## tetragonal CrZn2S4 (No. 121)
rev-vdW-DF2 results
volume: 21.8 Å^3/atom

## orthorhombic Nb5B6 (No. 65), ε_biax = +1% in the (001) plane
r²SCAN results
a-axis lattice constant: 3.186 angstrom
b-axis lattice constant: 23.02 angstrom
length of lattice vector c: 3.283 angstrom
mass per unit volume: 7.304 g/cc
average nearest-neighbor distance ⟨dNN⟩: 2.110 angstrom
minimum distance from Nb to its nearest neighbors: 2.375 angstrom

## MgCu3S3Te (P3m1)
vdW-DF3-opt1 results
remark: doubtful: it includes the strain energy of another functional's geometry
enthalpy of formation: -0.46 eV atom⁻¹

## CoAg2AuIn2 (P3m1)
r²SCAN results
mass per unit volume: 10.83 g/cc
average nearest-neighbor distance ⟨dNN⟩: 2.797 angstrom
a-axis lattice constant: 4.638 angstrom
length of lattice vector c: 5.771 angstrom
average distance from the Au site to its 14 nearest neighbors: 3.057 angstrom

## tetragonal Ga4Au3NiCa2 (No. 115), ε_biax = +3.6% in the (100) plane
r²SCAN results
half-trace of the in-plane stress tensor (compression negative): 3.087 GPa

## tetragonal ZnMgLi2F6 (No. 123)
r²SCAN+D3(BJ) results
volume: 11.8 Å^3/atom

## tetragonal Pd9HfSi2 (No. 123)
BEEF-vdW results
enthalpy of formation: -0.52 eV atom⁻¹

## orthorhombic Ni2Ir3Fe (No. 65), lattice parameters set to FeCo3Ni2 values
GGA-PBEsol results
compression modulus: 622 GPa